Nb2MoN3 (P-6m2); r2SCAN+SOC; density of states within about 0.4 eV of the Fermi energy: 0.395 states/eV per atom
Fe6Co2PtNi intermetallic (P4mm, tetragonal), Al replacing Fe (next to 8 Fe), doped with 16.7% aluminum; HISS (remark: doubtful: it relaxed to a cell whose proportions differ from the given one's by over 8%); density of states within about 0.4 eV of the Fermi energy: 0.204 states/eV per atom; spin polarization near the Fermi level: 3.10 %; total magnetic moment per cell: 21.11 μB; maximum atom-resolved spin moment: 3.599 μB
VRh intermetallic (P4/mmm, tetragonal), Co replacing Rh, 1 out of 16; DFT-PBEsol; density of states within about 0.4 eV of the Fermi energy: 1.082 states/eV per atom
body-centered cubic Ag; DFT-r2SCAN; density of states within about 0.4 eV of the Fermi energy: 0.266 states/eV per atom; elastic stiffness constant C11: 95.07 GPa; elastic stiffness constant C12: 104.6 GPa; elastic stiffness constant C44: 57.71 GPa
palladium mercury phosphide Pd5HgP (P4/mmm, tetragonal), neutral Hg vacancy, 28-site supercell; DFT-r2SCAN; density of states within about 0.4 eV of the Fermi energy: 0.480 states/eV per atom
tantalum selenide Ta2Se (P4/nmm, tetragonal), Cd replacing Ta (13-fold site), 1 out of 16; optPBE-vdW; density of states within about 0.4 eV of the Fermi energy: 0.482 states/eV per atom
CsCl-type CoSi (Pm-3m, cubic); DFT-r2SCAN; density of states within about 0.4 eV of the Fermi energy: 0.494 states/eV per atom; spin polarization near the Fermi level: -63.60 %; maximum atom-resolved spin moment: 0.966 μB
Sc6CrTe2 (P-62m), Se substituting for Te, 1 in 6; DFT (LDA); density of states within about 0.4 eV of the Fermi energy: 0.835 states/eV per atom